Simulation summary

formula & case & functional & remark & result \\
\hline
lithium–palladium neutral-atom pair in isolation & most stable electronic state found, plus sign indicates excess positive charge on the Pd side & scalar-relativistic r²SCAN & - & dipole moment μ at an interatomic distance of 1.4 Å -2.71 D; dipole moment μ at an interatomic distance of 1.5 Å -2.69 D; dipole moment μ at an interatomic distance of 1.6 Å -2.76 D; dipole moment μ at an interatomic distance of 1.8 Å -3.12 D \\
amorphous gallium zinc oxide with an atomic Ga:Zn ratio of 2:1 & O atom (neighbours Ga at 1.81 Å (which has 4 O), Zn at 1.91 Å (4 O), Zn at 1.96 Å (5 O); 5.08 Å from the defect) at interstitial H (charge 0; as H on metal; nearest metals Zn at 1.7 Å, Zn at 1.8 Å, Zn at 2.1 Å, Ga at 3.3 Å and Ga at 3.5 Å) & r²SCAN & a learned potential made the glass; this form is never the stable one in HSE06 & local s spin magnetization inside the PAW sphere 0.003 electrons; p spin population ρ_p inside the atom's PAW sphere 0.069 electrons \\
wet-etch step in which aqueous OH⁻ breaks the Si-O bond of the SiO2 cluster model Si(OH)2F-OSi(OH)3 & no further explicit waters, etchant at 1 mol/L, associative path & DLPNO-CCSD(T)/CBS//B3LYP-D4 plus ωB97M-V/SMD solvation & this method missed its lab check; the change with temperature is unreliable; with so few waters the separated reactants lie too high, so the etchant seems too reactive & log10 k (Eyring, per bond, k in s⁻¹, 80 °C, 1 M etchant) 7.2 \\
the gas-phase ligand exchange Ru(C2H5)Cp(CO)2 + SiH2Cl2 → RuHCp(CO)2 + SiHCl2CH2CH3 & - & transition-state theory with Eckart tunneling on PW6B95-D3(BJ)//ωB97X-D3(BJ) & not checked against measurements; part of the path wasn't followed, so the barrier may be higher & decadic logarithm of the reaction rate constant in cm³ per molecule per second at 100 °C in the high-pressure limit -39.2; decadic logarithm of the reaction rate constant in cm³ per molecule per second at 200 °C in the high-pressure limit -34.3; decadic logarithm of the reaction rate constant in cm³ per molecule per second at 300 °C in the high-pressure limit -31.0; decadic logarithm of the reaction rate constant in cm³ per molecule per second at 400 °C in the high-pressure limit -28.7 \\
F atom transfer from adsorbed SiFI2 to the Si-terminated NbSi2(10-12) surface, leaving SiI2* & - & harmonic transition-state theory on r²SCAN+rVV10//rev-vdW-DF2 & the same calculation in rev-vdW-DF2 missed its lab check on barriers & log10 of the forward rate coefficient in s⁻¹ at 200 °C 5.9; log10 of the forward rate coefficient in s⁻¹ at 300 °C 7.1; log10 of the forward rate coefficient in s⁻¹ at 400 °C 7.9 \\
thermal ALD of Ru on Ru(0001) from Ru(CH2CHCH2)2(cod), then chd & doses: 10 Pa for 2 s then 100 Pa for 10 s, with 5 s purges, chd: 1,3-cyclohexadiene, cod: 1,5-cyclooctadiene & a mean-field microkinetic model on rev-vdW-DF2 (worse than guessing on published processes) & this model missed its lab check; the model has no sink for the precursor's carbon, so any that stays limits growth; no growth of Ru, with solid C favoured; that may be false, as this functional puts deposition too far uphill & net GPC (Ru, 100 °C) 0.00 atoms/nm²; net GPC (Ru, 200 °C) 0.00 atoms/nm²; net GPC (Ru, 300 °C) 0.00 atoms/nm²; net GPC (Ru, 400 °C) 0.00 atoms/nm² \\
amorphous HfO2 with 6.7 OH per nm², after adsorbing 5.0 HF per nm² & 1.20 nm² cell & r²SCAN+rVV10 & a rebuilt layer, which a real surface needn't reach; one patch of a glass that a learned potential made & Q_Bader (mean) of added H bound to 1 O 0.64 e; r(H-O), average bond length for added H atoms bonded to 1 O 0.978 angstrom \\
BuPO3H2 adsorbed on α-cristobalite SiO2(101) with 2.4 OSiMe3 and 2.4 OH per nm² & coverage 0.61 per nm², intact & HSE06-D3//r²SCAN+rVV10 & not checked against measurements; distant slab atoms move, so it may depend on the cell's size; one of several forms of this termination & adsorption energy, defined as E(adsorbate/surface) − E(surface) − E(free adsorbate) -1.30 eV \\
gas-phase reaction GaMe2(vinyl) → GaHMe2 + C2H2 & - & CCSD(T)//PBE0-D3(BJ) & not checked against measurements & molar enthalpy of reaction, Δ_rH_m, at 298 K 168.9 kJ/mol \\
non-crystalline In–Ga–Zn oxide with [In]:[Ga]:[Zn] = 3:1:2 & O atom (bonded to 1 In, 1 Ga and 1 Zn at 1.80 to 2.07 Å), defect-free, melt-quenched sample 3 & LAK on r²SCAN geometries & such values missed their lab check; a learned potential made the glass & nuclear quadrupole coupling constant C_Q of ¹⁷O 4.51 MHz \\
fluorinated α-Al2O3(0001), θ(F) = 10.2 nm⁻² & reaction Al(HCOO)* + 2 F* → Al vacancy + AlF2(HCOO)(g) at a top Al atom (originally bonded to 3 F and 3 O), reconstructed surface, 1.37 nm² cell & HSE06-D3(BJ)//r²SCAN+rVV10 & not checked against measurements; the starting site has a lower form; the surface has many rebuilt forms, and lower ones may exist & energy required for desorption of the etch product 5.07 eV \\
gaseous PCl2(SH) & name: dichloro(sulfanyl)phosphine & ωB97X-D3(BJ) & - & ZPE 0.370 eV; lowest harmonic vibrational frequency 125 1/cm; largest harmonic wavenumber 2743 1/cm \\
Si0.5Ge0.5(100)-(2×1), with one Cl on each dimer atom & etch step Cl2(g) → Cl (held as an anion, near the surface but with no covalent bond to it) + Cl (on the site's own Si and its neighbour Ge), with the surface's Si-Ge (the named bond) parted (the first reaction of Cl2 near the Si-Ge dimer bond of (*Ge)(*GeCl)(*Si)SiCl), 1.22 nm² cell & r²SCAN+rVV10 & one random arrangement of the alloy & change in zero-point energy from the adsorbed state to the transition state -0.01 eV; zero-point vibrational energy correction to the TS energy, with separated reactants as the zero of energy 0.00 eV; zero-point energy correction to the pre-reaction adsorption energy 0.01 eV; ZPE(product) − ZPE(separated reactants) 0.03 eV \\
gas-phase DEA channel SiH2(py) + e⁻ → H⁻ + SiH(py) & py: pyridine & CCSD(T)//ωB97X-D3(BJ) & not checked against measurements & E_th (thermochemical, 0 K) 2.35 eV \\
the gas-phase silylation AlH(CH3)2 + Si2Cl6 → Al(SiCl3)(CH3)2 + SiHCl3 & - & ωB97X-D3(BJ) & - & internuclear separation of the reacting Al–H bond in the first reactant 1.59 angstrom; Mayer bond order (MBO) of the reactive Al–H bond in the first reactant 0.94; net charge on the Al atom in reactant 1 by Hirshfeld partitioning 0.55 e; length of the reacting Si–Si bond in the second reactant 2.31 angstrom; second-reactant Si–Si Mayer bond order for the bond that reacts 0.90; Hirshfeld charge of the reacting Si atom in the second reactant 0.24 e \\
the reaction COH* → OH* + C* on Al-terminated Al3Ti(110) & - & RPBE//rev-vdW-DF2 & - & activation barrier relative to the adsorbed reactant 0.50 eV \\